Calculated properties

crystal & symmetry & case & theory & result \\
\hline
tetragonal calcium lanthanum selenide (CaLa$_{2}$Se$_{4}$) & No. 122 & - & PET-MAD-S 1.6 (machine-learned potential) & elastic stiffness constant C$_{44}$ 25.59 GPa; ν (Hill average) 0.272; polycrystalline longitudinal sound velocity 4.076 km/s; transverse acoustic velocity v$_{T}$ in polycrystalline form 2.282 km/s; θ$_{D}$ from elastic constants 253.4 K \\
hexagonal Fe-Co compound FeCo$_{9}$ & No. 187 & - & GGA-PBE & unit-cell edge length a 2.490 angstrom; c 20.29 angstrom; crystal density 8.939 g/cm3; average nearest-neighbor distance 2.470 angstrom \\
orthorhombic Na$_{4}$Au$_{2}$SbAs & No. 38 & -1.5% (100) biaxial strain & HSE06@PBE & calculated VBM–CBM gap 0.71 eV \\
trigonal MgBrI & No. 156 & [11-20] axis strained by +1.6%, remaining dimensions unchanged & PBE+D3(BJ) & calculated VBM–CBM gap 3.21 eV \\